{"compound": "gaseous HSO2", "system": "name: hydridodioxosulfur", "method": "binary-encounter-Bethe (BEB) theory on G0W0 levels//ωB97X-D3(BJ)", "remark": "not checked against measurements", "rate coefficient for ionization by electron impact (Maxwell–Boltzmann distribution, k_BT_e = 2 eV) [m³/s]": 6.3e-17, "rate coefficient for ionization by electron impact (Maxwell–Boltzmann distribution, k_BT_e = 3 eV) [m³/s]": 6.7e-16, "rate coefficient for ionization by electron impact (Maxwell–Boltzmann distribution, k_BT_e = 5 eV) [m³/s]": 5.5e-15, "rate coefficient for ionization by electron impact (Maxwell–Boltzmann distribution, k_BT_e = 10 eV) [m³/s]": 3.4e-14}
{"compound": "gaseous Ir(OAc)2", "system": "name: bis(acetato)iridium", "method": "binary-encounter-Bethe (BEB) theory on G0W0 levels//ωB97X-D3(BJ)", "remark": "not checked against measurements", "rate coefficient for ionization by electron impact (Maxwell–Boltzmann distribution, k_BT_e = 2 eV) [m³/s]": 8.2e-16, "rate coefficient for ionization by electron impact (Maxwell–Boltzmann distribution, k_BT_e = 3 eV) [m³/s]": 5.5e-15, "rate coefficient for ionization by electron impact (Maxwell–Boltzmann distribution, k_BT_e = 5 eV) [m³/s]": 3.1e-14, "rate coefficient for ionization by electron impact (Maxwell–Boltzmann distribution, k_BT_e = 10 eV) [m³/s]": 1.6e-13}
{"compound": "gaseous MoCl4(PMe3)2", "system": "name: tetrachlorobis(trimethylphosphine)molybdenum", "method": "binary-encounter-Bethe (BEB) theory on G0W0 levels//ωB97X-D3(BJ)", "remark": "not checked against measurements", "rate coefficient for ionization by electron impact (Maxwell–Boltzmann distribution, k_BT_e = 2 eV) [m³/s]": 1.7e-15, "rate coefficient for ionization by electron impact (Maxwell–Boltzmann distribution, k_BT_e = 3 eV) [m³/s]": 1.3e-14, "rate coefficient for ionization by electron impact (Maxwell–Boltzmann distribution, k_BT_e = 5 eV) [m³/s]": 7.7e-14, "rate coefficient for ionization by electron impact (Maxwell–Boltzmann distribution, k_BT_e = 10 eV) [m³/s]": 3.7e-13}
{"compound": "gaseous CoCp(SMe2)", "system": "name: (cyclopentadienyl)(dimethyl sulfide)cobalt", "method": "binary-encounter-Bethe (BEB) theory on G0W0 levels//ωB97X-D3(BJ)", "remark": "not checked against measurements", "rate coefficient for ionization by electron impact (Maxwell–Boltzmann distribution, k_BT_e = 2 eV) [m³/s]": 2e-15, "rate coefficient for ionization by electron impact (Maxwell–Boltzmann distribution, k_BT_e = 3 eV) [m³/s]": 1e-14, "rate coefficient for ionization by electron impact (Maxwell–Boltzmann distribution, k_BT_e = 5 eV) [m³/s]": 4.8e-14, "rate coefficient for ionization by electron impact (Maxwell–Boltzmann distribution, k_BT_e = 10 eV) [m³/s]": 2.1e-13}
{"compound": "gaseous Zr(OiPr)3", "system": "name: triisopropoxozirconium", "method": "binary-encounter-Bethe (BEB) theory on G0W0 levels//ωB97X-D3(BJ)", "remark": "not checked against measurements", "rate coefficient for ionization by electron impact (Maxwell–Boltzmann distribution, k_BT_e = 2 eV) [m³/s]": 1.8e-15, "rate coefficient for ionization by electron impact (Maxwell–Boltzmann distribution, k_BT_e = 3 eV) [m³/s]": 9.9e-15, "rate coefficient for ionization by electron impact (Maxwell–Boltzmann distribution, k_BT_e = 5 eV) [m³/s]": 5.4e-14, "rate coefficient for ionization by electron impact (Maxwell–Boltzmann distribution, k_BT_e = 10 eV) [m³/s]": 2.6e-13}
{"compound": "gaseous Hf(OEt)3", "system": "name: triethoxohafnium", "method": "binary-encounter-Bethe (BEB) theory on G0W0 levels//ωB97X-D3(BJ)", "remark": "not checked against measurements", "rate coefficient for ionization by electron impact (Maxwell–Boltzmann distribution, k_BT_e = 2 eV) [m³/s]": 1.6e-15, "rate coefficient for ionization by electron impact (Maxwell–Boltzmann distribution, k_BT_e = 3 eV) [m³/s]": 8.4e-15, "rate coefficient for ionization by electron impact (Maxwell–Boltzmann distribution, k_BT_e = 5 eV) [m³/s]": 4.4e-14, "rate coefficient for ionization by electron impact (Maxwell–Boltzmann distribution, k_BT_e = 10 eV) [m³/s]": 2e-13}
{"compound": "gaseous Rh(NMe2)2", "system": "name: bis(dimethylamido)rhodium", "method": "binary-encounter-Bethe (BEB) theory on Hartree-Fock orbitals with an ωB97M-V threshold", "remark": "not checked against measurements; its ionization threshold is unsure", "rate coefficient for ionization by electron impact (Maxwell–Boltzmann distribution, k_BT_e = 2 eV) [m³/s]": 9.5e-16}
{"compound": "gaseous Ta(NH2)4", "system": "name: tetraamidotantalum", "method": "binary-encounter-Bethe (BEB) theory on G0W0 levels//ωB97X-D3(BJ)", "remark": "not checked against measurements", "rate coefficient for ionization by electron impact (Maxwell–Boltzmann distribution, k_BT_e = 2 eV) [m³/s]": 1.9e-15, "rate coefficient for ionization by electron impact (Maxwell–Boltzmann distribution, k_BT_e = 3 eV) [m³/s]": 8.7e-15, "rate coefficient for ionization by electron impact (Maxwell–Boltzmann distribution, k_BT_e = 5 eV) [m³/s]": 3.8e-14, "rate coefficient for ionization by electron impact (Maxwell–Boltzmann distribution, k_BT_e = 10 eV) [m³/s]": 1.5e-13}
{"compound": "gaseous SnO(OH)", "system": "name: hydroxooxotin", "method": "binary-encounter-Bethe (BEB) theory on G0W0 levels//ωB97X-D3(BJ)", "remark": "not checked against measurements", "rate coefficient for ionization by electron impact (Maxwell–Boltzmann distribution, k_BT_e = 2 eV) [m³/s]": 1.7e-16, "rate coefficient for ionization by electron impact (Maxwell–Boltzmann distribution, k_BT_e = 3 eV) [m³/s]": 1.5e-15, "rate coefficient for ionization by electron impact (Maxwell–Boltzmann distribution, k_BT_e = 5 eV) [m³/s]": 1e-14, "rate coefficient for ionization by electron impact (Maxwell–Boltzmann distribution, k_BT_e = 10 eV) [m³/s]": 5.2e-14}
{"compound": "gaseous Ga(C5Me5)", "system": "name: (pentamethylcyclopentadienyl)gallium", "method": "binary-encounter-Bethe (BEB) theory on G0W0 levels//ωB97X-D3(BJ)", "remark": "not checked against measurements", "rate coefficient for ionization by electron impact (Maxwell–Boltzmann distribution, k_BT_e = 2 eV) [m³/s]": 1.6e-15, "rate coefficient for ionization by electron impact (Maxwell–Boltzmann distribution, k_BT_e = 3 eV) [m³/s]": 9.4e-15, "rate coefficient for ionization by electron impact (Maxwell–Boltzmann distribution, k_BT_e = 5 eV) [m³/s]": 5e-14, "rate coefficient for ionization by electron impact (Maxwell–Boltzmann distribution, k_BT_e = 10 eV) [m³/s]": 2.3e-13}
{"compound": "gaseous VO(OMe)", "system": "name: methoxooxovanadium", "method": "binary-encounter-Bethe (BEB) theory on G0W0 levels//ωB97X-D3(BJ)", "remark": "not checked against measurements", "rate coefficient for ionization by electron impact (Maxwell–Boltzmann distribution, k_BT_e = 2 eV) [m³/s]": 3.3e-16, "rate coefficient for ionization by electron impact (Maxwell–Boltzmann distribution, k_BT_e = 3 eV) [m³/s]": 2.5e-15, "rate coefficient for ionization by electron impact (Maxwell–Boltzmann distribution, k_BT_e = 5 eV) [m³/s]": 1.5e-14, "rate coefficient for ionization by electron impact (Maxwell–Boltzmann distribution, k_BT_e = 10 eV) [m³/s]": 7.4e-14}
{"compound": "gaseous GeO", "system": "name: germanium monoxide", "method": "binary-encounter-Bethe (BEB) theory on G0W0 levels//ωB97X-D3(BJ)", "remark": "not checked against measurements", "rate coefficient for ionization by electron impact (Maxwell–Boltzmann distribution, k_BT_e = 2 eV) [m³/s]": 1.3e-16, "rate coefficient for ionization by electron impact (Maxwell–Boltzmann distribution, k_BT_e = 3 eV) [m³/s]": 1.1e-15, "rate coefficient for ionization by electron impact (Maxwell–Boltzmann distribution, k_BT_e = 5 eV) [m³/s]": 7.4e-15, "rate coefficient for ionization by electron impact (Maxwell–Boltzmann distribution, k_BT_e = 10 eV) [m³/s]": 3.7e-14}
{"compound": "gaseous PEt2", "system": "name: diethylphosphorus", "method": "binary-encounter-Bethe (BEB) theory on G0W0 levels//ωB97X-D3(BJ)", "remark": "not checked against measurements", "rate coefficient for ionization by electron impact (Maxwell–Boltzmann distribution, k_BT_e = 2 eV) [m³/s]": 6e-16, "rate coefficient for ionization by electron impact (Maxwell–Boltzmann distribution, k_BT_e = 3 eV) [m³/s]": 4.2e-15, "rate coefficient for ionization by electron impact (Maxwell–Boltzmann distribution, k_BT_e = 5 eV) [m³/s]": 2.5e-14, "rate coefficient for ionization by electron impact (Maxwell–Boltzmann distribution, k_BT_e = 10 eV) [m³/s]": 1.2e-13}
{"compound": "gaseous EtC≡CEt", "system": "name: 3-hexyne", "method": "binary-encounter-Bethe (BEB) theory on G0W0 levels//ωB97X-D3(BJ)", "remark": "not checked against measurements", "rate coefficient for ionization by electron impact (Maxwell–Boltzmann distribution, k_BT_e = 2 eV) [m³/s]": 3.9e-16, "rate coefficient for ionization by electron impact (Maxwell–Boltzmann distribution, k_BT_e = 3 eV) [m³/s]": 3.1e-15, "rate coefficient for ionization by electron impact (Maxwell–Boltzmann distribution, k_BT_e = 5 eV) [m³/s]": 2.1e-14, "rate coefficient for ionization by electron impact (Maxwell–Boltzmann distribution, k_BT_e = 10 eV) [m³/s]": 1.1e-13}
{"compound": "gaseous triaz", "system": "name: the neutral radical of the 1,3-diisopropyltriazenido ligand", "method": "binary-encounter-Bethe (BEB) theory on G0W0 levels//ωB97X-D3(BJ)", "remark": "not checked against measurements", "rate coefficient for ionization by electron impact (Maxwell–Boltzmann distribution, k_BT_e = 2 eV) [m³/s]": 4.9e-16, "rate coefficient for ionization by electron impact (Maxwell–Boltzmann distribution, k_BT_e = 3 eV) [m³/s]": 4e-15, "rate coefficient for ionization by electron impact (Maxwell–Boltzmann distribution, k_BT_e = 5 eV) [m³/s]": 2.8e-14, "rate coefficient for ionization by electron impact (Maxwell–Boltzmann distribution, k_BT_e = 10 eV) [m³/s]": 1.5e-13}
{"compound": "gaseous SnHI", "system": "name: hydridoiodotin", "method": "binary-encounter-Bethe (BEB) theory on G0W0 levels//ωB97X-D3(BJ)", "remark": "not checked against measurements", "rate coefficient for ionization by electron impact (Maxwell–Boltzmann distribution, k_BT_e = 2 eV) [m³/s]": 8.5e-16, "rate coefficient for ionization by electron impact (Maxwell–Boltzmann distribution, k_BT_e = 3 eV) [m³/s]": 5.5e-15, "rate coefficient for ionization by electron impact (Maxwell–Boltzmann distribution, k_BT_e = 5 eV) [m³/s]": 2.8e-14, "rate coefficient for ionization by electron impact (Maxwell–Boltzmann distribution, k_BT_e = 10 eV) [m³/s]": 1.1e-13}